First-principles data

formula  space group  functional  result
rhombohedral CoAl3O6  R-3, No. 148  DFT (r2SCAN)  shear modulus 161 GPa; tensile modulus 401 GPa
cubic Rh2CdZn  Fm-3m, No. 225  DFT (r2SCAN)  magnetic moment per atom 0.0 μ_B/atom